When Ta4Pd3Te16 (space group C2/m) (r²SCAN geometry, b < c < a setting) is calculated with r²SCAN + Boltzmann transport with a constant relaxation time (remark: this method missed its lab check on Hall coefficients for a constant mean free path; without dispersion, so weakly bound layers or chains may lie too far apart; the mean Hall coefficient's sign depends on the scattering that is assumed; may not be converged; so anisotropic that a polycrystal's value can lie far from the mean), the directionally averaged low-field Hall coefficient R_0 at T = 295 K is -1.71 ×10⁻¹⁰ m³/C.